First-principles data

amorphous ternary oxide containing indium and gallium in a mole ratio of 3 to 1, O atom (bonded to 1 In and 2 Ga; to 2 In and 2 Ga without the defect; 2.62 Å from the defect) at an O vacancy (charge 0; the missing O was bonded to 1 In and 2 Ga; nearest metals Ga at 1.5 Å, In at 1.9 Å, Ga at 2.4 Å, Ga at 2.7 Å and Ga at 3.5 Å) / r2SCAN (remark: such values missed their lab check; a learned potential made the glass) / quadrupole coupling C_Q of ¹⁷O: 4.84 MHz / field-gradient asymmetry η: 0.86
bare Mo(110), reaction ZnEt2 → C4H9Zn* + H* (by C-H scission; ZnEt2 = diethylzinc) at a full inhibitor layer of (dimethylamino)trimethylsilane (bound by SiMe3(NMe2) → SiC5H14N* + ½ H2; 2.0 per nm²), 1.54 nm² cell, gas at 10 Pa / transition-state theory on rev-vdW-DF2//r2SCAN+rVV10 (remark: not checked against measurements; an unconfirmed saddle; other bonds change too; the inhibitors move aside, over an unknown barrier; with estimated vibrations) / log10 of the reverse rate constant in s⁻¹ (250 °C): -6.4
Ru(0001) slab with an ordered (2×2) overlayer of O adatoms in threefold hcp positions (¼ monolayer), surface Ru atom (bonded to O and 9 Ru, and to Mo of the adsorbate; 1.2 Å below the adsorbate-free surface's top heavy atom; one of 2 alike) beside reacted Mo(C6H6)2 (split into C6H6Mo (on O and Ru) and C6H6 (with no bond to the surface)), surface coverage 0.99 nm⁻² / r2SCAN+rVV10 (remark: other products may be lower) / bond length Ru-O: 2.06 Å / shortest bond length Ru-Ru: 2.56 Å / longest bond length Ru-Ru: 2.84 Å / bond length Ru-Mo (to the adsorbate): 2.46 Å
hydroxylated m-HfO2(-111) with 2.3 terminal and 2.3 bridging OH groups per nm², band of the O-H stretch of hydrogen-bonded OH bonded to two Hf (one mode per cell) at the reacting site before the step O-H* + O-HfCl3* → (O)2HfCl2* + HCl (earlier: HfCl4 binds at O-H and loses Cl as HCl), cell area 1.3 nm² / PBEsol (remark: not checked against measurements) / infrared intensity (per cell, field normal to the surface): 34 km/mol
Si(110) surface with its remaining dangling bonds terminated by H, reaction SiH3* + H* → SiH2* + H2(g) (elimination from an adsorbed fragment; the group's H leaves with the other site's H) at two bonded surface atoms (Si-SiH3 and Si-H), 1.25 nm² surface cell / r2SCAN+rVV10 (remark: not checked against measurements; the path's product lies well above the lowest) / reverse barrier (from the adsorbed products): 0.20 eV
dissociation of adsorbed SiBr3I into SiBr2I* and Br* on Si-terminated t-WSi2(112) (tetragonal) / RPBE//rev-vdW-DF2 (remark: an adsorbate has partly split; the barrier may be far too high, as the path may not begin at the reactant's lowest pose; the saddle is mainly another motion than the bond's breaking; the reactant is unbound in this method, so this means little) / activation barrier from the adsorbed reactant: 0.44 eV
Al7BN8 (Cm), Ti(Al), ordered compound, not a random alloy, Wyckoff site 4b, 4 × N at d_avg = 1.90 Å / r2SCAN with HSE06 band edges (remark: such peaks were too low in GaN; this method missed its lab check on levels) / emission peak if radiative (hole capture at charge 0): 2.59 eV
palladium cluster (n = 5) on a graphene support, most stable isomer not lying flat on the surface / r2SCAN+rVV10 / shortest Pd-Pd distance within the cluster: 2.50 Å / shortest distance to a surface C atom: 2.15 Å / net Bader charge on the cluster: 0.32 e / net Hirshfeld spin moment on the cluster: 1.8 μB / adhesion energy against the free cluster frozen in this shape (positive if bound): 2.21 eV
glassy InGaZnO4, O atom (bonded to 2 In, 1 Ga and 1 Zn; 3.54 Å from the defect) at an O vacancy (charge 0; the missing O was bonded to 2 In and 2 Ga; nearest metals In at 1.6 Å, Ga at 2.0 Å, Ga at 2.4 Å, In at 2.6 Å and Zn at 2.9 Å) / r2SCAN (remark: not checked against measurements; a learned potential made the glass; with the core hole its sign may differ) / initial-state O 1s binding-energy shift (relative to its element's mean in the defect-free film): 0.05 eV / initial-state O 1s binding-energy shift (relative to the same atom without the defect): 0.04 eV
amorphous In-Ga oxide (In:Ga = 1:2), Ga atom (bonded to 4 O; to 5 O without the defect; 3.25 Å from the defect) at an O vacancy holding one H (charge +1; as H on metal; the missing O was bonded to 2 In and 2 Ga; nearest metals Ga at 1.8 Å, Ga at 2.2 Å, In at 2.3 Å, In at 2.7 Å and Ga at 3.5 Å) / r2SCAN (remark: not checked against measurements; a learned potential made the glass; includes a lasting rearrangement of the glass; without the cell's charged background, about 0.2 eV higher per unit of positive charge; with the core hole its sign may differ) / initial-state Ga 1s binding-energy shift (relative to its element's mean in the defect-free film): 0.08 eV / initial-state Ga 1s binding-energy shift (relative to the same atom without the defect): 0.55 eV
C₅H₅N on bare Cu(100), undissociated, 0.99 molecules/nm² / r2SCAN+rVV10 (remark: this method missed its lab check) / adsorption energy (negative if bound): -1.21 eV
third intermediate in the aqueous cleavage of the Si-O bond of SiF3-OSi(OH)3 (a cluster model of SiO2) by water, 3 further explicit waters, in pure water, associative path; at this point: adduct / B3LYP-D4/C-PCM / Si-O distance (bond to the leaving group): 1.940 Å
the gas-phase dissociative ionization e⁻ + COCl2 → CCl2 + O⁺ + 2 e⁻ / PBE0-D3(BJ)//ωB97X-D3(BJ) (remark: not checked against measurements) / thermochemical threshold energy at 0 K: 21.07 eV
cerium-doped Hf0.5Zr0.5O2 in the polar Pca2_1 phase, Ce on 6.25% of cation sites, (001) film, 0% epitaxial strain, one Hf15Zr15Ce2O64 SQS supercell / r2SCAN (remark: not checked against measurements) / mean static permittivity (at fixed strain): 24.9 / static permittivity normal to the film (at fixed strain): 26.3 / mean optical permittivity: 5.01 / static permittivity along the long axis a (at fixed strain): 21.5 / static permittivity along b (at fixed strain): 26.9 / static permittivity along the polar axis c (at fixed strain): 26.3
hydroxylated α-Al2O3(0001), with 15.3 bridging OH per nm², O atom (in C8H8O2Ru; bonded to C; one of 2 alike) of the adsorbed product of the step Ru(chd)(CO)3 → Ru(chd)(CO)2* + CO (chd = 1,3-cyclohexadiene), coverage 0.73 per nm² / r2SCAN on r2SCAN+rVV10 geometries (remark: the product may have lower forms) / Bader charge of O (ground state): -1.17 e / Bader charge of O (with the core hole, counting its charge): -0.70 e / adsorbate's gain of Bader electrons with the core hole (which overstates the charge transfer): 0.12
reaction H2NO⁺(g) → HNO(g) + H⁺(g) / ωB97M-V//ωB97X-D3(BJ) (remark: not checked against measurements) / dissociation energy at 0 K: 7.05 eV
Ca2GaPd2 (C2/c), r2SCAN-relaxed structure, b < c < a / PBEsol + Boltzmann transport with a constant mean free path (remark: not checked against measurements) / transverse orbital magnetoresistance Δρ/ρ (averaged over three axes, with field times mean free path at 100 T nm): 3.1 % / transverse orbital magnetoresistance Δρ/ρ (averaged over three axes, with field times mean free path at 1000 T nm): 59 % / longitudinal orbital magnetoresistance Δρ/ρ (averaged over three axes, with field times mean free path at 100 T nm): 1.5 % / longitudinal orbital magnetoresistance Δρ/ρ (averaged over three axes, with field times mean free path at 1000 T nm): 27 %
sinoite (disilicon dinitride oxide), Cr(Si), ground-state structure at each charge state q / HSE06 (remark: the supercell may bias an open shell's anisotropy; not checked against measurements) / slope of the formation energy with tensile biaxial strain in the (001) plane (charge -2, Fermi level at the valence band top): -264 meV/% / slope of the formation energy with tensile strain under uniaxial stress along [100] (charge -2, Fermi level at the valence band top): -137 meV/%
α-quartz SiO2 (P3221), F on O's site next to P on Si's site, in its lowest form at each charge / DD-r2SCAN (remark: not checked against measurements) / transition level above valence band (0/-2): 9.31 eV / pressure coefficient of the transition level's height above the valence band (0/-2): -40 meV/GPa / pressure coefficient of the transition level's depth below the conduction band (0/-2): 169 meV/GPa
solid Mo(C5Me5)(NtBu)Cl2, molecular solid, space group P212121, 4 formula units in the primitive cell / PBE0-D4//rev-vdW-DF2 (remark: the same calculation in rev-vdW-DF2 missed its lab check on differences between like compounds) / static sublimation energy (no vibrations): 102.1 kJ/mol / sublimation enthalpy at 298 K (estimated as the static energy minus 2RT): 97.2 kJ/mol / D4 dispersion part of the static sublimation energy: 98.3 kJ/mol
isolated Cs atom on defective free-standing ML 1H-NbS2 (one V_S, upper S sublayer) / rev-vdW-DF2 (remark: not checked against measurements) / barrier to pass through the sheet from where it lands (from above): 7.70 eV / barrier to pass through the sheet from where it lands (from below): 7.67 eV
amorphous indium gallium zinc oxide with an atomic ratio of In:Ga:Zn = 2:3:1, Ga atom (neighbours O at 1.89, 1.90, 1.90 and 2.00 Å; H at 1.69 Å; nearest metal Ga at 2.87 Å; 1.69 Å from the defect) at an O vacancy holding one H (charge -1; as H on metal; the missing O was bonded to 1 In and 2 Ga; nearest metals Ga at 2.0 Å, In at 2.1 Å, Ga at 2.2 Å, Ga at 2.6 Å and Ga at 3.4 Å) / LAK ΔSCF on r2SCAN geometries (remark: not checked against measurements; a learned potential made the glass; it may ionize in a larger cell; metals trap two of the electrons, and in HSE06 such forms are almost never as stable as charge +1; without the cell's charged background, about 0.2 eV higher per unit of positive charge) / core-level Ga 2p binding-energy shift (relative to its element's mean in the defect-free film): -0.20 eV
gaseous ZrCp(NH2)2, name: diamido(cyclopentadienyl)zirconium / ωB97M-V without VV10//ωB97X-D3(BJ) / dipole moment: 0.33 D
adlayer of TaCp on Al-terminated Al3Ta(110), surface cell area 1.86 nm² / rev-vdW-DF2 (remark: not checked against measurements) / mean formation energy per adsorbate (0.5 per nm², against Ta(s), CH4(g) and H2(g)): 4.99 eV / mean formation energy per adsorbate (1.1 per nm², against Ta(s), CH4(g) and H2(g)): 4.58 eV / mean formation energy per adsorbate (2.7 per nm², against Ta(s), CH4(g) and H2(g)): 4.77 eV / mean formation energy per adsorbate (4.3 per nm², against Ta(s), CH4(g) and H2(g)): 5.20 eV